DFT results

Within DFT (r2SCAN), HfRu3C in Pm-3m, no. 221 is found to have a bulk modulus B of 285 GPa. Within DFT (r2SCAN), U2Fe3Si5 in Ibam, no. 72 is found to have a bulk modulus B of 128 GPa.